Simulation summary

1. ZnReHf2(110) in Fm-3m, #225, 4.6 Å film: PBEsol avg. NN distance rNN 2.657 Å, film thickness t from the outermost nuclear positions 2.409 Å, shortest interatomic contact 2.614 Å
2. ZnSnSeTe in R3m, #160, substitutional bismuth on the tin site (Bi_Sn), 1 in 7: r2SCAN N(E) within ~0.4 eV of EF 0.220 states/eV per atom
3. tetragonal lanthanum vanadate in I4_1/amd, #141: HSE06 theoretical direct band gap 4.534 eV
4. wurtzite CdTe in P63mc, Mn substituting for Cd, under +1.6% of biaxial strain in the (0001) plane, 5.56% Mn: PBEsol cell length a 4.642 Å, c-axis length 7.420 Å, mean dopant-site bond length (CN = 4) 2.711 Å, relative change in volume per atom -0.501 %
5. Cd2SSe in P3m1, Te substituting for Se (site 1 of 3), 1 in 9: LDA (remark: doubtful: it includes the strain energy of another functional's geometry) substitution energy E_sub 0.55 eV
6. Bi3SbS2Te2Se2 in Cm: rev-vdW-DF2 cell volume per atom 29.6 Å³ per atom
7. Zn3Hg2SeTe4(010) in Imm2, #44, 8.7 Å film: SevenNet-0 (machine-learned potential) γ_surf 0.14 J m⁻²
8. ZnHg2Te3 in Cm, #8, substitutional aluminum on the zinc site (Al_Zn), 1 in 5: PBE substitution energy E_sub 0.18 eV
9. CuPt-ordered GaP0.5As0.5(11-20), 11.8 Å film: PBEsol γ_surf 0.76 J m⁻²
10. SnPtMgLi in F-43m, #216, substitutional zinc on the magnesium site (Zn_Mg), 1 in 8: r2SCAN cell length a 6.418 Å, mean dopant-site bond length (CN = 8) 2.705 Å, relative change in volume per atom -0.662 %
11. wurtzite gallium phosphide(10-10), 6.7 Å film: LDA E_vac − E_VBM 5.51 eV [measured: GaP (F-43m): ionisation energy 6.01 eV]
12. WTaS2Se2 in P3m1, #156, neutral antisite tantalum on the tungsten sublattice (Ta_W), 24-atom cell: LAK N(E) within ~0.4 eV of EF 0.436 states/eV per atom
13. NiFe5C2 in C2, #5: PBEsol ΔHf 0.02 eV per atom
14. ordered AlP0.25As0.75 in R3m, #160, substitutional selenium on the phosphorus site (Se_P), 1 in 4: r2SCAN substitution energy E_sub 0.76 eV
15. PtNi3Si4 in Amm2, neutral Si vacancy (6-fold site), 32-atom cell: PBEsol N(E) within ~0.4 eV of EF 0.216 states/eV per atom
16. NaBiS2 (sodium bismuth sulfide) in Fdd2, #43, (010) surface plane, 8.8 Å film: MACE-MPA-0 (machine-learned potential) γ_surf 0.27 J m⁻²
17. MgHg2S2Se in P3m1, (11-20) surface, 6.4 Å film: HSE06@PBE E_vac − E_VBM 6.38 eV
18. fcc copper(111), 4.2 Å film: PBE γ_surf 1.26 J m⁻² [measured: Cu (Fm-3m): mean surface energy 1.65 J/m² (solid-vapour)]
19. Hf2ZrS6 in R-3, sheet, 2 layers: PBE+D3(BJ) me* 0.46 m0
20. Sn2GeSiO8 in C2, #5, substitutional aluminum on the tin site (Al_Sn), 1 in 4: PBEsol net μ_spin per cell 1 Bohr magnetons, largest on-site spin moment 0.165 Bohr magnetons
21. NiPd(11-20) in R-3m, #166, 9.3 Å film: PBE (remark: doubtful: it includes the strain energy of another functional's geometry) γ_surf 1.89 J m⁻²
22. Sn2S3Te in P3m1, neutral S vacancy (site 1 of 3), 24-atom cell: PBE+D3(BJ) average outward relaxation of the first-neighbor shell around the defect 0.027 Å, maximum host-atom displacement 0.640 Å
23. Ga2In2K(100) in I4/mmm, #139, 11.5 Å film: r2SCAN (remark: doubtful) N(E) within ~0.2 eV of EF 0.397 states/eV per atom
24. antifluorite rubidium selenide: MACE-MPA-0 (machine-learned potential) ΔHf -1.08 eV per atom